First-principles data

Compound	Space group	System	Theory	Remark	Vertical transition energy for radiative hole capture, initial charge state -3 [eV]
monoclinic HfO2	P21/c	Ba on Hf's site next to a vacancy of O, on the O site with 3 Hf neighbours at a mean 2.08 Å, net spin 0 μB at charge -2 and 1 μB at charge -3	HISS	the host also self-traps holes; such values missed their lab check	5.48